a Ca contact on ZnS(110) was studied in r2SCAN with HSE06 band edges (remark: this method failed a lab check: a barrier's change between two contacts on one III–V crystal; this method failed a lab check: a barrier's change between two nitrides or other such compounds on Si or Ge), where its electron barrier equals 0.725 eV and its hole barrier equals 2.63 eV.

Within r2SCAN with HSE06 band edges, a Ti contact on InAs(001) (remark: this method failed a lab check: a barrier's change between two contacts on one III–V crystal; this method failed a lab check: a barrier's change between two nitrides or other such compounds on Si or Ge) is found to have an electron barrier of -0.424 eV and a hole barrier of 0.674 eV.

Within r2SCAN+rVV10 with HSE06 band edges, monolayer InSe/V(110) (remark: the sheet didn't stay whole; this method failed a lab check: a barrier's change between two contacts, against spectra) is found to have an electron barrier of 0.832 eV and a hole barrier of 1.58 eV.

monolayer MoSSe (S side down)/NbS₂ was studied in r2SCAN+rVV10 with HSE06 band edges (remark: this method failed a lab check: a barrier's change between two contacts, against spectra), where its electron barrier equals 1.51 eV and its hole barrier equals 0.440 eV.

Ir(001) deposited on MoO₃(100) (molybdite type) was studied in r2SCAN+rVV10 with HSE06 band edges, where its electron barrier equals 0.380 eV.

monolayer MoTe2 on Nb(110) was studied in r2SCAN+rVV10 with HSE06 band edges (remark: this method failed a lab check: a barrier's change between two contacts, against spectra), where its electron barrier equals 0.631 eV and its hole barrier equals 0.745 eV.

Within r2SCAN+rVV10 with HSE06 band edges, monolayer SnS/Pd(111) (remark: this method failed a lab check: a barrier's change between two contacts, against spectra) is found to have an electron barrier of 0.964 eV and a hole barrier of 1.17 eV.

Within r2SCAN+rVV10 with HSE06 band edges, monoclinic HfTe₃(001)/cubic AlAs(110) (remark: this method failed a lab check: a barrier's change between two metals on one substrate) is found to have an electron barrier of 1.73 eV and a hole barrier of 0.253 eV.

Within r2SCAN+rVV10 with HSE06 band edges, Pm-3m LaPd3(110) on R-3m Sr3P2O8(01-12), fit 2 (remark: this method failed a lab check: a barrier's change between two metals on one substrate) is found to have an electron barrier of 2.91 eV and a hole barrier of 4.62 eV.

Within r2SCAN+rVV10 with HSE06 band edges, Fm-3m LaSe(100) on Pbcn AlTaO4(001) (remark: this method failed a lab check: a barrier's change between two metals on one substrate) is found to have an electron barrier of 0.247 eV and a hole barrier of 4.74 eV.

face-centered cubic Ag(100)/cubic RbH(100) was studied in r2SCAN+rVV10 with HSE06 band edges (remark: this method failed a lab check: a barrier's change between two metals on one substrate), where its electron barrier equals 0.649 eV and its hole barrier equals 3.25 eV.

bcc Na(110)/tetragonal Li₂CN₂(101) was studied in r2SCAN+rVV10 with HSE06 band edges (remark: this method failed a lab check: a barrier's change between two metals on one substrate), where its electron barrier equals 1.48 eV and its hole barrier equals 3.44 eV.